1. indium substituting for aluminum near the interface of amorphous Al<sub>2</sub>O<sub>3</sub> on amorphous InGaZnO<sub>4</sub>, 0.2 Å into the amorphous InGaZnO4 from interface 1, at a site bonded to 5 O: HSE (remark: one site in one model; a metastable level; involves a charge at which the stack's own anions bond to each other; this method missed its lab check) Fermi level above the amorphous InGaZnO<sub>4</sub> VBM at which charge states +2 and +1 have equal formation energy 1.70 eV, energy from the +2/+1 transition level up to the amorphous InGaZnO<sub>4</sub> CBM 0.92 eV, Fermi level above the amorphous Al<sub>2</sub>O<sub>3</sub> VBM at which charge states +2 and +1 have equal formation energy 1.31 eV, energy from the +2/+1 transition level up to the amorphous Al<sub>2</sub>O<sub>3</sub> CBM 4.13 eV
2. O_i at the a-SiO<sub>2</sub>/a-InGaZnO<sub>4</sub> interface (model no. 2), 4.0 Å into the amorphous InGaZnO4 from interface 2, bonded to 2 In + 1 Zn at charge +1, bonded to 2 In + 1 Zn at charge -2: TASK (remark: one site in one model; the glass itself may hold the carrier; the defect moves or rebonds away from this site; the same calculation in HSE06 missed its lab check) Fermi level above the amorphous InGaZnO<sub>4</sub> VBM at which charge states +1 and 0 have equal formation energy 0.16 eV